DFT results

PET-MAD-S 1.6 (machine-learned potential) run on BeHgS2 in No. 123 finished: single-crystal elastic constant C44 = 46.23 GPa
r²SCAN run on Hg3SSe2 in I-4m2 finished: single-crystal elastic constant C44 = 20.35 GPa, Poisson's ratio from the Hill-averaged bulk and shear moduli = 0.382, polycrystalline longitudinal elastic wave velocity v_l = 3.027 km s⁻¹, transverse sound velocity v_t of the polycrystalline aggregate = 1.324 km s⁻¹, elastic Debye temperature θ_D = 145.6 K